Formula  Space group  Method  Result
AuCr4V5  P4/mmm, tetragonal  r2SCAN  interband ε2 (0.5 eV) 81; interband ε2 (0.75 eV) 46; interband ε2 (1 eV) 34; interband ε2 (1.25 eV) 28; interband ε2 (1.5 eV) 21; interband ε2 (2 eV) 22
C14H12O6S3  C2/c  r2SCAN  r2SCAN gap without the coupling 1.89 eV
Chevrel-phase HgMo6S8  -  r2SCAN  shear modulus 26.6 GPa; Young's modulus 70.8 GPa; Poisson ratio 0.33; density 6.11 g/cm³; hydrostatic bulk modulus 62.4 GPa; universal anisotropy index 4.3
AgCrF5  C2/m, monoclinic  r2SCAN+U  electron density of states mass 4.5 m_e; effective density of conduction states at 300 K 2.4e+20 per cm³; distance to the next conduction band of its spin 2.78 eV; hole mass 9.6 m_e; hole density of states mass 14 m_e; effective density of valence states at 300 K 1.3e+21 per cm³
BLaN2  P-1, triclinic  r2SCAN  mean Bader charge (La) 1.97 e; mean Bader charge (B) 2.21 e; mean Bader charge (N) -2.09 e
Pd3Sr2  Cmce, orthorhombic  r2SCAN  states at the Fermi level per eV per atom of its element (Sr 4d) 0.18; states at the Fermi level per eV per atom of its element (Pd 4d) 0.099
FePd2Pt  P4/mmm, tetragonal  r2SCAN  net moment 1.15 μB per atom
ScMgNiRh  F-43m  r2SCAN  mean interband ε2 from 800 to 2500 nm 38
Sc3Mg3Zn2  R3m  r2SCAN  energy of formation -0.16 eV per atom
C4H8N10O2  P-1, triclinic  r2SCAN+rVV10  bulk over shear modulus 2.00; longitudinal sound speed 5.23 km/s; transverse sound speed 2.87 km/s; mean sound speed 3.20 km/s; Debye temperature 459 K; minimum lattice thermal conductivity 1.4 W/(m K)
Ga5Sr  I4/mmm, tetragonal  r2SCAN  wavelength (dip in reflectance) 470 nm; reflectance (dip in reflectance) 57 %
Pb2MgWO6  Fm-3m  r2SCAN  field gradient Vzz (Pb) 0.00 ×10²¹ V/m²; field gradient Vzz (Mg) 0.00 ×10²¹ V/m²; field gradient Vzz (W) 0.00 ×10²¹ V/m²; field gradient Vzz (O) -0.50 ×10²¹ V/m²; field gradient's asymmetry (O) 0.00; quadrupole coupling size (O) 0.311 MHz
GeZr3  I-4, tetragonal  r2SCAN  elastic constant (C11) 193 GPa; elastic constant (C12) 82.7 GPa; elastic constant (C13) 67.1 GPa; elastic constant (C33) 205 GPa; elastic constant (C44) 54.1 GPa; elastic constant (C66) 57.3 GPa
CaIrSn2  Cmcm  r2SCAN  bulk modulus 85 GPa
Au6GaGe  P-1, triclinic  r2SCAN  calculated band gap with spin-orbit coupling 0.00 eV
Co2GeHf  Fm-3m, cubic  r2SCAN  permittivity at 633 nm (ε1) 25; permittivity at 633 nm (ε2) 12